DFT results

Within r²SCAN, hexagonal HoV6Sn6 in P6/mmm is found to have an imaginary dielectric function ε2 (interband only) at 3 eV of 13 and an imaginary dielectric function ε2 (interband only) at 5 eV of 15. hexagonal Sc2PTe in P6_3/mmc was studied in r²SCAN, where its imaginary dielectric function ε2 (interband only) at 0.5 eV equals 0.02, its imaginary dielectric function ε2 (interband only) at 0.75 eV equals 1.5, its imaginary dielectric function ε2 (interband only) at 1 eV equals 6.3, its imaginary dielectric function ε2 (interband only) at 1.25 eV equals 8.6, its imaginary dielectric function ε2 (interband only) at 1.5 eV equals 9.7 and its imaginary dielectric function ε2 (interband only) at 2 eV equals 14. orthorhombic ScAuAl in Pnma was studied in r²SCAN, where its imaginary dielectric function ε2 (interband only) at 0.5 eV equals 47, its imaginary dielectric function ε2 (interband only) at 0.75 eV equals 45, its imaginary dielectric function ε2 (interband only) at 1 eV equals 29, its imaginary dielectric function ε2 (interband only) at 1.25 eV equals 21, its imaginary dielectric function ε2 (interband only) at 1.5 eV equals 19 and its imaginary dielectric function ε2 (interband only) at 2 eV equals 17. Zn13Al3 in Amm2 was studied in r²SCAN, where its imaginary dielectric function ε2 (interband only) at 3 eV equals 8.4 and its imaginary dielectric function ε2 (interband only) at 5 eV equals 1.3. Within r²SCAN, La2Mg16Al in R3m is found to have an imaginary dielectric function ε2 (interband only) at 0.5 eV of 102, an imaginary dielectric function ε2 (interband only) at 0.75 eV of 65, an imaginary dielectric function ε2 (interband only) at 1 eV of 58, an imaginary dielectric function ε2 (interband only) at 1.25 eV of 57, an imaginary dielectric function ε2 (interband only) at 1.5 eV of 50 and an imaginary dielectric function ε2 (interband only) at 2 eV of 20. Within r²SCAN, rhombohedral PdAu2Zn2 in R-3m is found to have an imaginary dielectric function ε2 (interband only) at 3 eV of 8.6 and an imaginary dielectric function ε2 (interband only) at 5 eV of 5.5. Within r²SCAN, Sc3SbSe2 in C2/c is found to have an imaginary dielectric function ε2 (interband only) at 3 eV of 8.2 and an imaginary dielectric function ε2 (interband only) at 5 eV of 7.6. TiTa2C2 in C2/c was studied in r²SCAN, where its imaginary dielectric function ε2 (interband only) at 0.5 eV equals 52, its imaginary dielectric function ε2 (interband only) at 0.75 eV equals 28, its imaginary dielectric function ε2 (interband only) at 1 eV equals 22, its imaginary dielectric function ε2 (interband only) at 1.25 eV equals 22, its imaginary dielectric function ε2 (interband only) at 1.5 eV equals 22 and its imaginary dielectric function ε2 (interband only) at 2 eV equals 20. Within r²SCAN, rhombohedral Ca2La2Zn3 in R-3m is found to have an imaginary dielectric function ε2 (interband only) at 0.5 eV of 83, an imaginary dielectric function ε2 (interband only) at 0.75 eV of 42, an imaginary dielectric function ε2 (interband only) at 1 eV of 24, an imaginary dielectric function ε2 (interband only) at 1.25 eV of 23, an imaginary dielectric function ε2 (interband only) at 1.5 eV of 19 and an imaginary dielectric function ε2 (interband only) at 2 eV of 18. Within r²SCAN, rhombohedral Mg2AgZn16 in R3m is found to have an imaginary dielectric function ε2 (interband only) at 0.5 eV of 186, an imaginary dielectric function ε2 (interband only) at 0.75 eV of 86, an imaginary dielectric function ε2 (interband only) at 1 eV of 56, an imaginary dielectric function ε2 (interband only) at 1.25 eV of 43, an imaginary dielectric function ε2 (interband only) at 1.5 eV of 39 and an imaginary dielectric function ε2 (interband only) at 2 eV of 33. Within r²SCAN, cubic LaTi2Al20 in Fd-3m is found to have an imaginary dielectric function ε2 (interband only) at 3 eV of 16 and an imaginary dielectric function ε2 (interband only) at 5 eV of 8.3. Within r²SCAN, tetragonal TiCoPt2 in I4/mmm is found to have an imaginary dielectric function ε2 (interband only) at 0.5 eV of 4.2, an imaginary dielectric function ε2 (interband only) at 0.75 eV of 8.9, an imaginary dielectric function ε2 (interband only) at 1 eV of 16, an imaginary dielectric function ε2 (interband only) at 1.25 eV of 25, an imaginary dielectric function ε2 (interband only) at 1.5 eV of 35 and an imaginary dielectric function ε2 (interband only) at 2 eV of 34. CaLa2Mg5 in I4/mmm was studied in r²SCAN, where its imaginary dielectric function ε2 (interband only) at 0.5 eV equals 99, its imaginary dielectric function ε2 (interband only) at 0.75 eV equals 50, its imaginary dielectric function ε2 (interband only) at 1 eV equals 33, its imaginary dielectric function ε2 (interband only) at 1.25 eV equals 27, its imaginary dielectric function ε2 (interband only) at 1.5 eV equals 23 and its imaginary dielectric function ε2 (interband only) at 2 eV equals 19. Within r²SCAN, orthorhombic La2GaSi in Amm2 is found to have an imaginary dielectric function ε2 (interband only) at 0.5 eV of 14, an imaginary dielectric function ε2 (interband only) at 0.75 eV of 13, an imaginary dielectric function ε2 (interband only) at 1 eV of 19, an imaginary dielectric function ε2 (interband only) at 1.25 eV of 23, an imaginary dielectric function ε2 (interband only) at 1.5 eV of 19 and an imaginary dielectric function ε2 (interband only) at 2 eV of 17. Within r²SCAN, trigonal Nb4V2Mo3 in P-3m1 is found to have an imaginary dielectric function ε2 (interband only) at 0.5 eV of 123, an imaginary dielectric function ε2 (interband only) at 0.75 eV of 61, an imaginary dielectric function ε2 (interband only) at 1 eV of 36, an imaginary dielectric function ε2 (interband only) at 1.25 eV of 29, an imaginary dielectric function ε2 (interband only) at 1.5 eV of 26 and an imaginary dielectric function ε2 (interband only) at 2 eV of 26. Within r²SCAN, orthorhombic Zn3In in Cmcm is found to have an imaginary dielectric function ε2 (interband only) at 3 eV of 7.3 and an imaginary dielectric function ε2 (interband only) at 5 eV of 1.2. Within r²SCAN, Y2Pd5Ge2 in P4/mmm is found to have an imaginary dielectric function ε2 (interband only) at 0.5 eV of 55, an imaginary dielectric function ε2 (interband only) at 0.75 eV of 47, an imaginary dielectric function ε2 (interband only) at 1 eV of 32, an imaginary dielectric function ε2 (interband only) at 1.25 eV of 33, an imaginary dielectric function ε2 (interband only) at 1.5 eV of 33 and an imaginary dielectric function ε2 (interband only) at 2 eV of 22. Within r²SCAN, orthorhombic SrCu2ZnAl in Imm2 is found to have an imaginary dielectric function ε2 (interband only) at 3 eV of 6.0 and an imaginary dielectric function ε2 (interband only) at 5 eV of 4.2. Within r²SCAN, orthorhombic LaRuZn2 in Pnma is found to have an imaginary dielectric function ε2 (interband only) at 3 eV of 16 and an imaginary dielectric function ε2 (interband only) at 5 eV of 7.4. YRhAu2 in P4/mmm was studied in r²SCAN, where its imaginary dielectric function ε2 (interband only) at 3 eV equals 20 and its imaginary dielectric function ε2 (interband only) at 5 eV equals 4.7. Within r²SCAN, monoclinic Mg2Ag2Au3 in C2/m is found to have an imaginary dielectric function ε2 (interband only) at 0.5 eV of 86, an imaginary dielectric function ε2 (interband only) at 0.75 eV of 79, an imaginary dielectric function ε2 (interband only) at 1 eV of 39, an imaginary dielectric function ε2 (interband only) at 1.25 eV of 26, an imaginary dielectric function ε2 (interband only) at 1.5 eV of 16 and an imaginary dielectric function ε2 (interband only) at 2 eV of 7.9. CuSc2Se4 in Fd-3m was studied in r²SCAN, where its imaginary dielectric function ε2 (interband only) at 0.5 eV equals 26, its imaginary dielectric function ε2 (interband only) at 0.75 eV equals 14, its imaginary dielectric function ε2 (interband only) at 1 eV equals 5.3, its imaginary dielectric function ε2 (interband only) at 1.25 eV equals 1.2, its imaginary dielectric function ε2 (interband only) at 1.5 eV equals 0.93 and its imaginary dielectric function ε2 (interband only) at 2 eV equals 1.5. tetragonal ScNiCu2 in I-4m2 was studied in r²SCAN, where its imaginary dielectric function ε2 (interband only) at 3 eV equals 17 and its imaginary dielectric function ε2 (interband only) at 5 eV equals 7.8. Within r²SCAN, hexagonal Mg6PtIn2 in P-62m is found to have an imaginary dielectric function ε2 (interband only) at 0.5 eV of 72, an imaginary dielectric function ε2 (interband only) at 0.75 eV of 83, an imaginary dielectric function ε2 (interband only) at 1 eV of 53, an imaginary dielectric function ε2 (interband only) at 1.25 eV of 39, an imaginary dielectric function ε2 (interband only) at 1.5 eV of 32 and an imaginary dielectric function ε2 (interband only) at 2 eV of 22.